Ca on Hf's site next to N on O's site in monoclinic HfO2 in P21/c (charge +3, on the O site with 3 Hf at 2.04 to 2.14 Å) was studied in r²SCAN (remark: such values missed their lab check, which had only other elements), where its initial-state ΔBE(Hf 4f) vs. defect-free crystal (single atom at r = 2.7 Å from defect center) equals 0.89 eV, its initial-state ΔBE(Hf 4f) vs. defect-free crystal (single atom at r = 3.3 Å from defect center) equals 0.67 eV and its initial-state ΔBE(Hf 4f) vs. defect-free crystal (single atom at r = 4.4 Å from defect center) equals 1.03 eV.

Within r²SCAN, a La substitutional on Hf paired with a Ti substitutional on Hf in hafnon (HfO₄Si) (net charge -1 e) (remark: such values missed their lab check, which had only other elements) is found to have an initial-state ΔBE(Hf 4f) vs. defect-free crystal (single atom at r = 5.0 Å from defect center) of -0.59 eV.